Q: What does GGA-PBEsol give for GeO2 in Pccn (+4.5% biaxial strain in the (001) plane, other dimensions held)?
A: The hole mass (harmonic mean over directions) is 2.852 m_e, the energy relative to the unstrained cell is 35.98 meV/atom and the mean in-plane stress, positive in tension is 7.769 GPa.

Q: What does PBEsol+U give for ordered Mg0.5Zn0.5Se in P3m1, No. 156?
A: The hole mass (harmonic mean over directions) is 0.349 m_e.

Q: What does LAK give for MgGeNP in P3m1, No. 156 (under uniaxial strain of +2% in the [11-20] direction, other dimensions fixed)?
A: The hole mass (harmonic mean over directions) is 0.392 m_e.

Q: What does mBJ give for Pb2ZrHfO6 in Fm-3m?
A: The hole mass (harmonic mean over directions) is 0.600 m_e.

Q: What does GGA-PBE give for tin tungsten oxide (SnWO5) in Pm, No. 6 (remark: doubtful)?
A: The hole mass (harmonic mean over directions) is 2.179 m_e.

Task: estimate the DFT-LDA result for Sn2Pt2S7Se in P3m1, No. 156 (biaxially strained by -2.25% in the (0001) plane, cell otherwise fixed).
Answer: hole mass (harmonic mean over directions) 1.089 m_e

Q: What does GGA-PBE give for Li6NBr3 in I4/m, No. 87?
A: The hole mass (harmonic mean over directions) is 2.384 m_e.

Q: What does r2SCAN meta-GGA give for barium strontium manganese oxide (BaSrMn2O6) in P-6m2, No. 187 (under uniaxial strain of +2.4% in the [1-100] direction, other dimensions fixed) (remark: not the ground state; doubtful)?
A: The hole mass (harmonic mean over directions) is 3.193 m_e.

Task: estimate the TPSS result for potassium phosphide (K3P) in P63/mmc, No. 194 (remark: doubtful).
Answer: hole mass (harmonic mean over directions) 1.665 m_e

Task: estimate the PBEsol+D3(BJ) result for Janus SnSSe in P3m1, No. 156 (+0.5% biaxial strain parallel to (0001)).
Answer: hole mass (harmonic mean over directions) 0.537 m_e, energy relative to the unstrained cell 0.414 meV/atom and mean in-plane stress, positive in tension 0.665 GPa

Task: estimate the r2SCAN meta-GGA result for ordered Sn0.5Si0.5O2 in Pc, No. 7 (uniaxial [010] strain of +3%).
Answer: hole mass (harmonic mean over directions) 4.991 m_e

Task: estimate the r2SCAN+rVV10 result for ordered InSe0.5S0.5 in P-6m2, No. 187.
Answer: hole mass (harmonic mean over directions) 0.252 m_e

Q: What does PBE+U give for tetragonal PbTiO3 in P4mm (-1.6% biaxial strain in the (110) plane)?
A: The hole mass (harmonic mean over directions) is 0.537 m_e, the energy relative to the unstrained cell is 4.236 meV/atom and the mean in-plane stress, positive in tension is -2.718 GPa.

Q: What does GGA-PBEsol give for Hg2Ge2N3Cl3 in R3, No. 146?
A: The hole mass (harmonic mean over directions) is 0.733 m_e.

Task: estimate the PW91 result for Sn2GeSi3N8 in Pm (remark: doubtful).
Answer: hole mass (harmonic mean over directions) 1.608 m_e

Q: What does r2SCAN+D3(BJ) give for sodium vanadium nitride (Na3V6N11) in P4bm, No. 100 (biaxially strained by +3.6% in the (100) plane, cell otherwise fixed)?
A: The hole mass (harmonic mean over directions) is 1.872 m_e.

Q: What does DFT-LDA give for γ-CuI?
A: The hole mass (harmonic mean over directions) is 0.349 m_e.
As measured, CuI (F-43m) has a hole mass of 1.4 m_e (γ).

Task: estimate the GGA-PBEsol result for Zn3O2S in Imm2 (at 6 GPa) (remark: doubtful).
Answer: hole mass (harmonic mean over directions) 0.297 m_e

Q: What does PBE+D3(BJ) give for Li8SrCdB4O12 in P2/m, No. 10 (remark: doubtful)?
A: The hole mass (harmonic mean over directions) is 5.834 m_e.

Task: estimate the PW91 result for Sn9Ge3O16 in C222.
Answer: hole mass (harmonic mean over directions) 1.319 m_e

Q: What does GGA-PBE give for HfSnGeSi3N8 in Pm, No. 6 (pressure: 6 GPa) (remark: doubtful)?
A: The hole mass (harmonic mean over directions) is 1.474 m_e.

Q: What does PBE+D3 give for Li2CuTeS3I in Cm, No. 8 (-1% biaxial strain parallel to (010)) (remark: doubtful)?
A: The hole mass (harmonic mean over directions) is 0.820 m_e.

Task: estimate the DFT-LDA result for Zn3S2Se in I-4m2, No. 119 (biaxially strained by -1.5% in the (001) plane, cell otherwise fixed).
Answer: hole mass (harmonic mean over directions) 0.304 m_e, energy relative to the unstrained cell 5.014 meV/atom and mean in-plane stress, positive in tension -2.828 GPa

Q: What does GGA-PBE give for lead scandium niobium oxide (Pb2ScNbO6) in P4/mmm, No. 123 (lattice fixed to that of Ca2ScNbO6) (remark: doubtful)?
A: The hole mass (harmonic mean over directions) is 0.470 m_e.

Q: What does r2SCAN meta-GGA give for greenockite (CdS)?
A: The hole mass (harmonic mean over directions) is 0.401 m_e.
Measurements on it find a hole mass of 0.8 m_e (wurtzite).

Task: estimate the rev-vdW-DF2 result for Re2S4Cl5 in P1, No. 1 (remark: doubtful).
Answer: hole mass (harmonic mean over directions) 3.864 m_e

Task: estimate the r2SCAN meta-GGA result for MgCdZn2O4 in Amm2.
Answer: hole mass (harmonic mean over directions) 0.674 m_e

Task: estimate the r2SCAN meta-GGA result for Rb2AgInCl6 double perovskite in Fm-3m, No. 225 (-1.5% biaxial strain parallel to (001)) (remark: doubtful).
Answer: hole mass (harmonic mean over directions) 0.649 m_e

Task: estimate the GGA-PBE result for indium gallium aluminum oxide (InGaAl2O6) in R3, No. 146 (biaxially strained by -3.6% in the (0001) plane, cell otherwise fixed).
Answer: hole mass (harmonic mean over directions) 2.376 m_e

Task: estimate the GGA-PBEsol result for Cs2Tl2Br3Cl3 in Fmm2, No. 42 (under uniaxial strain of +1.6% in the [010] direction, other dimensions fixed) (remark: doubtful).
Answer: hole mass (harmonic mean over directions) 0.532 m_e

Q: What does DFT-LDA give for calcium lead zirconium oxide (CaPbZr2O6) in Pmm2, No. 25 (remark: doubtful)?
A: The hole mass (harmonic mean over directions) is 2.507 m_e.

Task: estimate the GGA-PBE result for H-LaBO3.
Answer: hole mass (harmonic mean over directions) 1.431 m_e